When TiF4 adsorbed on bare W(110) (coverage 0.88 per nm², intact) is calculated with r²SCAN+rVV10 (remark: this method missed its lab check), the adsorption energy (negative if bound) is -2.31 eV.

We ran RPBE on rescaled PBEsol geometries on the step along [010] on the (100) surface of Ir (Fm-3m) (unreconstructed, one layer high, from the vicinal (401) surface with terraces 7.7 Å wide) (remark: the same calculation in r2SCAN+rVV10 missed its lab check) and found that its step formation energy per period is 396 meV and its step formation energy per length is 101.8 meV/Å.

When the removal of one surface atom as Ti(g) on initially bare TiN(100) after substitution of 11.2 N/nm² by O (cell area 0.71 nm²) is calculated with RPBE//r²SCAN+rVV10 (remark: not checked against measurements; an upper bound; r2SCAN+rVV10's magnetism here may be an artefact; the slab may be too thin), the removal energy (at the easiest site found, with any ligands taken from the surface) is 4.48 eV.

When a Ga atom (neighbours O at 1.83, 1.88 and 1.90 Å; H at 1.61 Å; nearest metal Zn at 2.86 Å; 1.61 Å from the defect) at an O vacancy holding one H (charge 0; as H on metal; the missing O was bonded to 2 Ga and 2 Zn; nearest metals Ga at 1.8 Å, Ga at 1.8 Å, Zn at 2.3 Å, Zn at 2.3 Å and Zn at 3.5 Å) in amorphous Ga-Zn mixed oxide with a molar Ga-to-Zn ratio of 1:1 is calculated with LAK on r²SCAN geometries (remark: not checked against measurements; a learned potential made the glass; the isotropic part lacks core polarization; this form is never the stable one in HSE06), the isotropic ⁶⁹Ga hyperfine coupling is -33.2 MHz, the principal ⁶⁹Ga hyperfine value (smallest in size) is -18.4 MHz, the principal ⁶⁹Ga hyperfine value (middle in size) is -40.4 MHz and the principal ⁶⁹Ga hyperfine value (largest in size) is -40.9 MHz.

When the (1 1 0) surface plane of monoclinic CuAl (C2/m) (outer planes as cut: Al/Cu/Al/Al at depths of 0.0/0.4/0.8/1.3 Å, axes: 12.1 × 4.1 × 6.9 Å) is calculated with rev-vdW-DF2 (remark: not checked against measurements; the surface reconstructs far from this termination), the work function is 4.5 eV.

When triethylaluminium adsorbed on a full inhibitor layer of butanethiol (bound by BuSH → C4H9S* + ½ H2; 5.9 per nm²) on bare Mo(110) slab (1.54 nm² slab cell, gas phase at 10 Pa) is calculated with transition-state theory on rev-vdW-DF2//r²SCAN+rVV10 (remark: not checked against measurements; with estimated vibrations), the log10 of the equilibrium fractional coverage by the intact molecule, ignoring reactions (250 °C) is -9.6.

When the N_i–H_i pair in wurtzite aluminium nitride (P63mc) (charge -2, Cs symmetry, local vibrational mode: the 2nd highest of 4) is calculated with DFT (r2SCAN), the share of the mode's kinetic energy (on the defect's H) is 0.94 and the angle of the motion from the c axis (for the defect's H) is 76 degrees.

When a C atom (bonded to H and 2 C; one of 3 alike) of intact adsorbed pyridine on amorphous Al2O3 with 7.2 F per nm² (coverage 0.90 per nm²) is calculated with r²SCAN+rVV10 (remark: one small patch, and a learned potential made the glass; the surface is metastable, as it has a lower form), the bond length C-H is 1.08 Å, the shortest bond length C-C is 1.38 Å, the longest bond length C-C is 1.39 Å and the height above the adsorbate-free surface's top heavy atom is 2.2 Å.

We ran PBE0-D3(BJ)//ωB97X-D3(BJ) on the gas-phase dissociative ionization e⁻ + tBuNHNH2 → NHtBu⁺ (rearranged) + NH2 + 2 e⁻ (parent molecule: tert-butylhydrazine) and found that its thermochemical threshold energy at 0 K is 7.57 eV.

We ran DFT (LDA) on a 5-layer stack of BN in Ab Bc Cb Ac Cb stacking (sites lettered from the bottom, anions in capitals) (remark: not checked against measurements) and found that its valence band maximum relative to the vacuum above is -5.985 eV and its conduction band minimum relative to the vacuum above is -2.008 eV.

When the gas-phase reaction La(tBu)3 → LaH(tBu)2 + Me2C=CH2 is calculated with CCSD(T)//PBE0-D3(BJ) (remark: not checked against measurements; the saddle lies below the separated products), the activation enthalpy at 298 K (one step) is 44.6 kJ/mol.

When an In atom (bonded to 6 O; 3.42 Å from the defect) at an O vacancy holding one H (charge -1; as H on metal; the missing O was bonded to 3 In and 1 Zn; nearest metals In at 1.8 Å, In at 2.0 Å, Zn at 2.1 Å, In at 3.2 Å and In at 3.4 Å) in amorphous In-Zn mixed oxide with a molar In-to-Zn ratio of 2:1 is calculated with LAK on r²SCAN geometries (remark: such values missed their lab check, which had only other elements; a learned potential made the glass; it may ionize in a larger cell; metals trap two of the electrons, and in HSE06 such forms are almost never as stable as charge +1; includes a lasting rearrangement of the glass), the quadrupole coupling C_Q of ¹¹⁵In is 143 MHz.

When the etch step (*O)3SiF + ClF3(g) → (*O)2SiF2 + *OClF2 (ClF3 breaking the Si-O back bond) on α-cristobalite SiO2(101) with 4.9 F per nm² (1.63 nm² cell) is calculated with r²SCAN+rVV10 (remark: charges from the smooth valence density), the Bader charge of the reacting Si atom at the transition state is 3.28 e, the Bader charge of the reacting O atom at the transition state is -1.44 e, the Bader charge of the reacting Cl atom at the transition state is 1.26 e and the Bader charge of the reacting F atom at the transition state is -0.72 e.

When the N_O–F_O pair in monoclinic hafnium dioxide (P21/c) (minimum-energy configuration at every charge state) is calculated with hybrid DFT (HSE06) (remark: the supercell may bias an open shell's anisotropy; unreliable, as a carrier is only weakly bound; not checked against measurements), the transition level above the valence band top at a hydrostatic volume change of -1.5% (0/-1) is 5.714 eV, the transition level above the valence band top at a hydrostatic volume change of +1.5% (0/-1) is 5.627 eV, the transition level above the valence band top at -2% biaxial strain in the (001) plane (0/-1) is 5.771 eV, the transition level above the valence band top at +2% biaxial strain in the (001) plane (0/-1) is 5.575 eV, the transition level above the valence band top at -1% strain under uniaxial stress along [100] (0/-1) is 5.721 eV and the transition level above the valence band top at +1% strain under uniaxial stress along [100] (0/-1) is 5.602 eV.

We ran HSE06 on r²SCAN geometries on an O atom (bonded to 3 In and 1 Zn; 2.82 Å from the defect) at an O vacancy (charge 0; the missing O was bonded to 1 In and 2 Zn; nearest metals Zn at 1.9 Å, In at 1.9 Å, Zn at 2.3 Å, Ga at 2.8 Å and Ga at 3.0 Å) in amorphous InGaZnO4 (remark: such values missed their lab check; a learned potential made the glass) and found that its quadrupole coupling C_Q of ¹⁷O is -3.00 MHz.

When gaseous PH2(vinyl) (name: vinylphosphine) is calculated with binary-encounter-Bethe (BEB) theory on Hartree-Fock orbitals with an ωB97M-V threshold (remark: not checked against measurements), the peak total electron-impact ionization cross section is 9.15 Å² and the electron energy at the peak of the ionization cross section is 66 eV.

We ran DFT-PBEsol on antipolar orthorhombic (Pbca) HfO2 with Si on 6.25% of the cation sites (clamped to the polar phase's (111) plane at +2% biaxial strain, in its own lowest orientation, one quasi-random Hf30Si2O64 cell) (remark: not checked against measurements; the polar phase is strongly distorted) and found that its energy relative to the polar Pca21 film is 40.5 meV per formula unit.

We ran r²SCAN+rVV10 on H2O adsorbate on OH/NH-terminated β-Si3N4(0001) (6.0 OH nm⁻², 6.0 NH nm⁻²) (molecular adsorbate, areal density 0.67 nm⁻²) (remark: the surface is metastable, as it has a lower form) and found that its shortest hydrogen bond (O-H···O, from the surface's H to the acceptor) is 1.76 Å and its largest change in O-H bond length on adsorption is 0.020 Å.

We ran DFT (r2SCAN) on an unsupported Ø 0.48 nm nanowire with [0001] axial orientation, made of hexagonal vanadium disilicide (VSi2) (P6222) (wire stoichiometry V3Si6, 9 atoms in the 1D unit cell) (remark: this method missed its lab check on elements' work functions; partly reconstructed from the ideal cut; magnetic here, unlike the bulk, perhaps spuriously) and found that its work function is 4.42 eV.

We ran PBE0-D3(BJ)/SMD//B3LYP-D4 on the aqueous cleavage of the Si-Si bond of Si(GeH3)(SiH3)(OH)-SiH3 (a cluster model of SiGe) by HF (3 further explicit waters, etchant at 1 mol/L, associative path) (remark: this method missed its lab check) and found that its Gibbs energy of the reactant complex relative to the separated reactants (25 °C) is 15.0 kJ/mol, its Gibbs energy of the first transition state relative to the separated reactants (Si-F forms and 2 H transfers, 25 °C) is 56.1 kJ/mol, its Gibbs energy of the intermediate relative to the separated reactants (adduct, 25 °C) is 49.8 kJ/mol, its Gibbs energy of the second transition state relative to the separated reactants (Si-Si breaks and 2 H transfers, 25 °C) is 94.7 kJ/mol and its Gibbs energy of the product complex relative to the separated reactants (25 °C) is -63.4 kJ/mol.

We ran LAK on r²SCAN geometries on a Zn atom (bonded to 4 O; 3.56 Å from the defect) at an O vacancy holding one H (charge +1; as H on metal; the missing O was bonded to 1 In, 1 Ga and 2 Zn; nearest metals Zn at 2.0 Å, Zn at 2.0 Å, In at 2.2 Å, Ga at 2.5 Å and Zn at 3.4 Å) in amorphous multicomponent oxide with In, Ga and Zn cations in a mole ratio of 1:1:2 (remark: such values missed their lab check; a learned potential made the glass) and found that its quadrupole coupling C_Q of ⁶⁷Zn is 13.5 MHz.

When an isolated Kr⁰–Cs⁰ atom pair (lowest state identified, spin-unrestricted SCF) is calculated with scalar-relativistic r²SCAN, the net number of unpaired spins (1.3 Å apart) is 3, the net number of unpaired spins (1.4 Å apart) is 1, the net number of unpaired spins (1.6 Å apart) is 1, the net number of unpaired spins (1.8 Å apart) is 1, the net number of unpaired spins (2 Å apart) is 1 and the net number of unpaired spins (2.2 Å apart) is 1.

We ran transition-state theory on optB88-vdW//r²SCAN+rVV10 on the reaction toluidine → C7H8N* + H* (by N-H scission; toluidine = p-toluidine) on bare Ru(0001) slab (1.01 nm² slab cell, gas phase at 10 Pa) (remark: r2SCAN+rVV10 missed its lab check on sticking probabilities; assumes that the H is carried off; with estimated vibrations) and found that its log10 of the net rate per site in s⁻¹, ignoring competing reactions (150 °C) is 3.9, its log10 of the net rate per site in s⁻¹, ignoring competing reactions (250 °C) is 4.3, its log10 of the net rate per site in s⁻¹, ignoring competing reactions (350 °C) is 4.3 and its log10 of the net rate per site in s⁻¹, ignoring competing reactions (450 °C) is 4.3.

When a Ga atom (bonded to 4 O; 3.94 Å from the defect) at an O vacancy holding one H (charge +1; as H on metal; the missing O was bonded to 4 In; nearest metals In at 2.0 Å, In at 2.4 Å, In at 2.5 Å, In at 2.6 Å and In at 3.2 Å) in amorphous In-Ga mixed oxide with a molar In-to-Ga ratio of 3:1 is calculated with DFT (r2SCAN) (remark: such values missed their lab check; a learned potential made the glass), the quadrupole coupling C_Q of ⁷¹Ga is -16.1 MHz and the field-gradient asymmetry η is 0.57.